DFT results

rhombohedral cesium germanium bromide (#160) by PBE with spin-orbit coupling => conduction-band-edge Rashba constant from DFT-PBE 0.06 eV Å, uniaxial fraction of the spin texture at the conduction band minimum in PBE 50 %, GGA-PBE valley splitting energy at the top of the valence band 0.000 meV